LiSnS2 (R-3m) | r²SCAN | unscreened free-carrier plasma energy ħω_p 3.54 eV | minimum unscreened plasma energy over polarizations 3.23 eV | lowest volume plasmon energy E_p 1.24 eV | threshold photon energy ħω_ib for interband absorption 2.20 eV | width of the transparency window above the plasmon 0.97 eV | α_s (opaque sample) 66 %
Sc2GeSb (Cmcm) | r²SCAN | unscreened free-carrier plasma energy ħω_p 2.61 eV | minimum unscreened plasma energy over polarizations 1.75 eV | lowest volume plasmon energy E_p 15.93 eV | α_s (opaque sample) 52 % | daylight transmission at 10 nm thickness 26 % | width of the photon-energy range with hyperbolic dispersion 0.00 eV
Y4Mg3Bi (R-3m) | r²SCAN | unscreened free-carrier plasma energy ħω_p 3.19 eV | minimum unscreened plasma energy over polarizations 2.94 eV | lowest volume plasmon energy E_p 11.92 eV | plasmonic quality factor −ε_1/ε_2 at 633 nm 0.34 | α_s (opaque sample) 42 % | daylight transmission at 10 nm thickness 29 %
Ca2Pd2Cu (Fdd2) | r²SCAN | unscreened free-carrier plasma energy ħω_p 3.54 eV | minimum unscreened plasma energy over polarizations 2.99 eV | lowest volume plasmon energy E_p 9.29 eV | plasmonic quality factor −ε_1/ε_2 at 633 nm 0.26 | α_s (opaque sample) 42 % | daylight transmission at 10 nm thickness 38 %
Ca3AuIn3Sn2 (P-62m) | r²SCAN | unscreened free-carrier plasma energy ħω_p 2.95 eV | minimum unscreened plasma energy over polarizations 2.82 eV | lowest volume plasmon energy E_p 11.67 eV | plasmonic quality factor −ε_1/ε_2 at 633 nm 0.10 | α_s (opaque sample) 40 % | daylight transmission at 10 nm thickness 16 %
LaPt4Cu (P-6m2) | r²SCAN | unscreened free-carrier plasma energy ħω_p 3.34 eV | minimum unscreened plasma energy over polarizations 3.01 eV | lowest volume plasmon energy E_p 6.28 eV | plasmonic quality factor −ε_1/ε_2 at 633 nm 0.14 | α_s (opaque sample) 39 % | daylight transmission at 10 nm thickness 21 %
Sr2Ir3Ge (R-3m) | r²SCAN | unscreened free-carrier plasma energy ħω_p 3.76 eV | minimum unscreened plasma energy over polarizations 3.69 eV | lowest volume plasmon energy E_p 12.94 eV | plasmonic quality factor −ε_1/ε_2 at 633 nm 0.53 | α_s (opaque sample) 35 % | daylight transmission at 10 nm thickness 24 %
Y7Ga3N2 (Cmmm) | r²SCAN | unscreened free-carrier plasma energy ħω_p 2.02 eV | minimum unscreened plasma energy over polarizations 1.85 eV | lowest volume plasmon energy E_p 8.72 eV | α_s (opaque sample) 50 % | daylight transmission at 10 nm thickness 23 % | width of the photon-energy range with hyperbolic dispersion 0.00 eV
BaSrPt2As2 (P-3m1) | r2SCAN+rVV10 | unscreened free-carrier plasma energy ħω_p 4.60 eV | minimum unscreened plasma energy over polarizations 1.30 eV | lowest volume plasmon energy E_p 3.20 eV | width of the transparency window above the plasmon 0.00 eV | plasmonic quality factor −ε_1/ε_2 at 633 nm 0.64 | α_s (opaque sample) 50 %
Mg6In5Sn (Cmmm) | r²SCAN | unscreened free-carrier plasma energy ħω_p 8.45 eV | minimum unscreened plasma energy over polarizations 8.00 eV | lowest volume plasmon energy E_p 11.76 eV | plasmonic quality factor −ε_1/ε_2 at 633 nm 0.76 | α_s (opaque sample) 17 % | daylight transmission at 10 nm thickness 13 %
Ca2Mg5As3N2 (I4/mmm) | r²SCAN | unscreened free-carrier plasma energy ħω_p 2.22 eV | minimum unscreened plasma energy over polarizations 1.59 eV | lowest volume plasmon energy E_p 14.83 eV | α_s (opaque sample) 73 % | daylight transmission at 10 nm thickness 85 % | width of the photon-energy range with hyperbolic dispersion 0.00 eV
SbSe2 (P-3m1) | r2SCAN+rVV10 | unscreened free-carrier plasma energy ħω_p 3.77 eV | minimum unscreened plasma energy over polarizations 2.96 eV | lowest volume plasmon energy E_p 0.99 eV | threshold photon energy ħω_ib for interband absorption 1.06 eV | width of the transparency window above the plasmon 0.07 eV | α_s (opaque sample) 62 %
Ba4MnTa3O12 (Im-3m) | r2SCAN+U | unscreened free-carrier plasma energy ħω_p 1.96 eV | lowest volume plasmon energy E_p 0.93 eV | width of the transparency window above the plasmon 2.96 eV | α_s (opaque sample) 83 % | daylight transmission at 10 nm thickness 93 % | mean imaginary dielectric constant ε₂ due to interband transitions at wavelengths of 800 to 2500 nm 0.28
Ce2MnN3 (Immm) | r²SCAN | unscreened free-carrier plasma energy ħω_p 0.93 eV | lowest volume plasmon energy E_p 13.13 eV | α_s (opaque sample) 62 % | daylight transmission at 10 nm thickness 35 % | mean imaginary dielectric constant ε₂ due to interband transitions at wavelengths of 800 to 2500 nm 11
YZr4Ir5 (P4/mmm) | r²SCAN | unscreened free-carrier plasma energy ħω_p 5.09 eV | minimum unscreened plasma energy over polarizations 2.35 eV | lowest volume plasmon energy E_p 11.63 eV | plasmonic quality factor −ε_1/ε_2 at 633 nm 0.16 | α_s (opaque sample) 40 % | daylight transmission at 10 nm thickness 39 %
La8Al2Sn (Immm) | r²SCAN | unscreened free-carrier plasma energy ħω_p 2.35 eV | lowest volume plasmon energy E_p 11.25 eV | plasmonic quality factor −ε_1/ε_2 at 633 nm 0.40 | α_s (opaque sample) 35 % | daylight transmission at 10 nm thickness 23 % | width of the photon-energy range with hyperbolic dispersion 0.00 eV
RhPt3Al4 (R3) | r²SCAN | unscreened free-carrier plasma energy ħω_p 4.33 eV | minimum unscreened plasma energy over polarizations 4.20 eV | lowest volume plasmon energy E_p 21.22 eV | α_s (opaque sample) 48 % | daylight transmission at 10 nm thickness 30 % | width of the photon-energy range with hyperbolic dispersion 0.00 eV
LaRuPN (P4/nmm) | r²SCAN | unscreened free-carrier plasma energy ħω_p 3.75 eV | minimum unscreened plasma energy over polarizations 3.64 eV | lowest volume plasmon energy E_p 1.00 eV | width of the transparency window above the plasmon 0.00 eV | α_s (opaque sample) 64 % | daylight transmission at 10 nm thickness 42 %
Au2RhIn (I-4m2) | r²SCAN | unscreened free-carrier plasma energy ħω_p 5.93 eV | minimum unscreened plasma energy over polarizations 4.97 eV | plasmonic quality factor −ε_1/ε_2 at 633 nm 0.01 | α_s (opaque sample) 41 % | daylight transmission at 10 nm thickness 29 % | width of the photon-energy range with hyperbolic dispersion 0.00 eV
CaRh6Si3As (P-6m2) | r²SCAN | unscreened free-carrier plasma energy ħω_p 3.31 eV | lowest volume plasmon energy E_p 20.08 eV | α_s (opaque sample) 47 % | daylight transmission at 10 nm thickness 22 % | width of the photon-energy range with hyperbolic dispersion 0.00 eV | mean imaginary dielectric constant ε₂ due to interband transitions at wavelengths of 800 to 2500 nm 29
Ca3Zn4Ge2 (C2/m) | r²SCAN | unscreened free-carrier plasma energy ħω_p 3.79 eV | minimum unscreened plasma energy over polarizations 3.05 eV | lowest volume plasmon energy E_p 13.07 eV | plasmonic quality factor −ε_1/ε_2 at 633 nm 0.13 | α_s (opaque sample) 45 % | daylight transmission at 10 nm thickness 26 %
Ba2Mg3Pd2 (C2/m) | r²SCAN | unscreened free-carrier plasma energy ħω_p 3.28 eV | minimum unscreened plasma energy over polarizations 2.87 eV | lowest volume plasmon energy E_p 7.03 eV | plasmonic quality factor −ε_1/ε_2 at 633 nm 0.70 | α_s (opaque sample) 39 % | daylight transmission at 10 nm thickness 40 %
Cu6Zn2Ga (C2/m) | r²SCAN | unscreened free-carrier plasma energy ħω_p 8.58 eV | minimum unscreened plasma energy over polarizations 8.25 eV | lowest volume plasmon energy E_p 12.79 eV | plasmonic quality factor −ε_1/ε_2 at 633 nm 1.9 | α_s (opaque sample) 20 % | daylight transmission at 10 nm thickness 39 %
Cu4InGa (F-43m) | r²SCAN | unscreened free-carrier plasma energy ħω_p 6.53 eV | lowest volume plasmon energy E_p 13.86 eV | plasmonic quality factor −ε_1/ε_2 at 633 nm 0.91 | α_s (opaque sample) 25 % | daylight transmission at 10 nm thickness 22 % | mean imaginary dielectric constant ε₂ due to interband transitions at wavelengths of 800 to 2500 nm 60